Calculated properties

According to r²SCAN, a substitutional Br impurity at the O site (Br_O) in hexagonal lanthanum oxide (space group P-3m1) (Wyckoff 1a site, coordinated by 6 La and 6 O, mean neighbour distance 2.94 Å) has a distance between Br and its nearest neighbor La in the +1 charge state of 2.95 Å and a bromine displacement from the lattice site in the +1 charge state of 0.01 Å.

According to HSE06 on r2SCAN geometries, an O atom (neighbours Zn at 1.88 Å (which has 4 O), Zn at 1.91 Å (4 O), Zn at 1.91 Å (3 O); 3.13 Å from the defect) at an O vacancy (charge +1; the missing O was bonded to 4 Zn; nearest metals Zn at 1.8 Å, Zn at 2.1 Å, Zn at 2.3 Å, Zn at 2.6 Å and Zn at 3.6 Å) in amorphous oxide of In and Zn in the atomic ratio 1:5 (remark: a learned potential made the glass; it may ionize in a larger cell; this form is never the stable one in HSE06) has a s-orbital spin population in the atom's PAW sphere of 0.008 electrons and a p-projected spin density integrated over the atomic PAW sphere of 0.049 electrons.

According to transition-state theory on r2SCAN+rVV10, the reaction O-H* + Hf(MeCp)2Me(OMe) → O-Hf(MeCp)2(OMe)* + CH4 (Hf(MeCp)2Me(OMe) = methoxo(methyl)bis(methylcyclopentadienyl)hafnium) at a full inhibitor layer of butylphosphonic acid (bound by BuPO3H2 + OH* → PC4H10O3* + H2O; 3.3 per nm²), less one molecule per cell, on amorphous HfO2 film surface with an areal OH density of 6.7/nm² (surface cell area 1.19 nm², p = 10 Pa) (remark: not checked against measurements; an unconfirmed saddle; one patch of a glass that a learned potential made; with estimated vibrations) has an Arrhenius activation energy of the reaction from the adsorbed state at 250 °C of 0.89 eV, a log10 of the frequency factor for reaction of the adsorbed molecule in s⁻¹ at 250 °C of 11.4, a log10(k/s⁻¹) from the adsorbed state at 250 °C of 2.9 and a base-10 logarithm of the reactive sticking coefficient, 250 °C of -4.8.

According to r²SCAN, a Zn atom (bonded to 3 O at 1.84 to 1.98 Å) in amorphous InGaZnO4 of low density (4.75 g/cm³) (defect-free, quenched sample 5) (remark: such values missed their lab check; a learned potential made the glass) has a ⁶⁷Zn quadrupolar coupling constant C_Q of 48.9 MHz and a quadrupolar asymmetry of 0.67.

At the r2SCAN on HSE06 geometries level, interstitial C (C_i) in 4H-silicon carbide (space group P63mc) (4H polytype, charge -1, spin 1/2, about Cs symmetry, nucleus: Si with 4 C at 1.78 to 1.90 Å, 2.53 Å from the atom with the most spin, mean of 2 alike) (remark: the isotropic part lacks core polarization) shows an isotropic ²⁹Si hyperfine parameter A_iso of -108 MHz and an anisotropic part b of the silicon-29 hyperfine interaction (where A∥ = a + 2b) of -7.14 MHz.

According to transition-state theory on optB88-vdW//r2SCAN+rVV10, the reaction Hf(NMe2)4 → Hf(NMe2)3* + NMe2* (Hf(NMe2)4 = tetrakis(dimethylamido)hafnium) on (0001)-oriented Ru with a (2×2) superstructure of hcp-bound O (one O per four surface Ru atoms) (surface cell area 1.01 nm², p = 10 Pa) (remark: r2SCAN+rVV10 missed its lab check on sticking probabilities; crowded by its periodic images; the product can fall back, so it assumes a further step that takes 1 s; the saddle may be that of another motion) has a log10 of the net rate per site in s⁻¹ at 150 °C, ignoring competing reactions of -1.2, a log10 of the net rate per site in s⁻¹ at 250 °C, ignoring competing reactions of -0.8, a log10 of the net rate per site in s⁻¹ at 350 °C, ignoring competing reactions of -0.5 and a log10 of the net rate per site in s⁻¹ at 450 °C, ignoring competing reactions of -1.1.

At the r2SCAN on r2SCAN+rVV10 geometries level, one CO2 molecule in non-crystalline SiO2 (single-cell bottleneck in a ring containing 9 silicon and 9 oxygen atoms, center-to-nearest-atom distance 2.4 Å in the pristine glass, closest approach 2.53 Å between C and O) (remark: not checked against measurements; a learned potential made the glass) shows an overall permeation barrier along the optimal minimum-energy path (MEP) through the glass, referenced to the isolated gas species of 0.19 eV and an overall diffusion barrier along the optimal minimum-energy path (MEP) through the glass, referenced to the lowest-energy site of 0.40 eV.

According to a collision-limit estimate on CCSD(T)//PBE0-D3(BJ), the gas-phase reaction LaCl3(NCMe) → LaCl3 + MeCN (NCMe: acetonitrile) (remark: not checked against measurements) has a log₁₀ of the upper-bound high-pressure-limit rate coefficient in s⁻¹ at 200 °C of 4.6, a log₁₀ of the upper-bound high-pressure-limit rate coefficient in s⁻¹ at 300 °C of 6.8 and a log₁₀ of the upper-bound high-pressure-limit rate coefficient in s⁻¹ at 400 °C of 8.3.

At the r2SCAN on r2SCAN+rVV10 geometries level, a free-standing (100) film of 6 cation layers cut from antipolar orthorhombic (Pbca) Hf0.5Zr0.5O2 (indexed on a 10.0 × 5.2 × 5.1 Å cell, Hf and Zr in alternate planes, with 1 H2O taken up on each face per 27 Å² cell) (remark: not checked against measurements) shows an E_rel w.r.t. monoclinic P21/c bulk and H2O(g) at 0 K of 273.8 meV per cation and a parent-crystal ΔE vs. bulk monoclinic (P21/c) of 40.9 meV per cation.

According to scalar-relativistic r2SCAN, an isolated pair of neutral V and Ta atoms (lowest electronic state found, the interaction energy over the bare nuclei's repulsion) (remark: not checked against measurements) has a φ(r = 0.3 Å) of 0.116, a φ(r = 0.35 Å) of 0.0902, a φ(r = 0.4 Å) of 0.0701, a φ(r = 0.45 Å) of 0.0548, a φ(r = 0.5 Å) of 0.0434 and a φ(r = 0.6 Å) of 0.0282.

According to LDA, a brookite TiO2 supercell of 16 formula units with 2 Ti replaced by Nd and 1 O removed (relaxed to zero stress, lowest-energy configuration sampled) (remark: the same calculation in r2SCAN+rVV10 missed its lab check; the rutile cell is partly reconstructed; the rutile cell can't hold a distortion that may lower it; the brookite cell is partly reconstructed; these methods wrongly put other TiO2 phases below rutile; the brookite cell's phonons weren't tested) has a total-energy difference (this phase minus rutile) of -65.2 meV per formula unit.

At the r2SCAN+rVV10//rev-vdW-DF2 level, the cyclo[C(CH2CH3)(SiCl2)CHCHCHCH](a) → cyclo[C(CH2CH3)(SiCl)CHCHCHCH](a) + Cl(a) step on a NiSi2(111) slab with Si termination (remark: not checked against measurements) shows a reaction energy for separately adsorbed reactants and products of -0.26 eV.

According to r2SCAN+rVV10, a Ga atom (bonded to 3 C, and to 3 Cu of the surface) of intact adsorbed GaEt3 on clean Cu(111) surface (adsorbed at a surface density of 1.14 × 10¹⁴ per cm²) has a smallest bond length d(Ga–C) of 2.02 Å, a Ga-C bond length (max) of 2.03 Å, a length of the shortest bond from gallium to surface copper of 2.66 Å, a largest Ga(adsorbate)–Cu(surface) bond distance of 2.69 Å and a height relative to the topmost heavy atom of the surface before adsorption of 2.3 Å.

According to GGA-PBEsol, cobalt (space group P63/mmc) (relaxed [2-1-10] tensile loading at a fixed hydrostatic pressure of −2 GPa, stress and strain measured from equilibrium at that pressure) has a transverse strain ε_[0001] under an applied tensile strain of 1% of -0.2 %, a transverse strain ε_[0001] under an applied tensile strain of 2.5% of -0.4 %, a transverse strain ε_[0001] under an applied tensile strain of 5% of -0.8 %, a transverse strain ε_[0001] under an applied tensile strain of 6.2% of -1.1 %, a transverse strain ε_[0001] under an applied tensile strain of 7.5% of -1.3 % and a transverse strain ε_[0001] under an applied tensile strain of 8.4% of -1.5 %.

At the r²SCAN level, a Ga atom (with a share of the trapped electrons; neighbours O at 1.84, 1.90 and 1.90 Å; nearest metal Ga at 2.34 Å; 2.94 Å from the defect) at interstitial H (charge -1; as a hydroxyl; nearest metals Ga at 2.4 Å, Zn at 2.5 Å, Zn at 2.6 Å, Zn at 2.7 Å and Ga at 2.9 Å) in a-InGaZnO (In:Ga:Zn = 1:3:6) (remark: not checked against measurements; a learned potential made the glass; metals trap two of the electrons, and in HSE06 such forms are almost never as stable as charge +1; includes a lasting rearrangement of the glass; without the cell's charged background, about 0.2 eV higher per unit of positive charge; with the core hole its sign may differ) shows a Ga 1s XPS binding energy shift (initial-state approximation) referenced to the mean of all Ga sites in the defect-free film of 0.03 eV and an initial-state Ga 1s core-level shift (CLS) from the same atom's binding energy in the pristine structure of -0.34 eV.

At the a collision-limit estimate on PBE0-D3(BJ) level, the gas-phase reaction AgCl(CO) → AgCl + CO (remark: not checked against measurements) shows a log₁₀ of the upper-bound high-pressure-limit rate coefficient in s⁻¹ at 200 °C of 4.8, a log₁₀ of the upper-bound high-pressure-limit rate coefficient in s⁻¹ at 300 °C of 7.0 and a log₁₀ of the upper-bound high-pressure-limit rate coefficient in s⁻¹ at 400 °C of 8.6.